Within GGA-PBEsol, ordered AlP₀.₅As₀.₅ (space group R3m) (+2.4% biaxial strain in the (0001) plane) is found to have a strain energy Es of 12.70 meV/atom and an average in-plane stress (σxx + σyy)/2 (tensile > 0) of 3.838 GPa.
Te₂V₂O₉ (space group Fdd2) (+2% biaxial strain in the (001) plane) was studied in PET-MAD-S 1.6 (machine-learned potential), where its strain energy Es equals 2.528 meV/atom and its average in-plane stress (σxx + σyy)/2 (tensile > 0) equals 1.433 GPa.
Within MEAM (force field), CrFe₂ (space group Fmmm) (-0.5% biaxial strain in the (001) plane) is found to have a strain energy Es of 0.666 meV/atom and an average in-plane stress (σxx + σyy)/2 (tensile > 0) of -1.831 GPa.
1T-SnSe₂ (space group P-3m1) (+2.25% uniaxial strain along [11-20]) was studied in revPBE+D3(BJ), where its strain energy Es equals 3.389 meV/atom and its σ (uniaxial, tension positive) equals 1.891 GPa.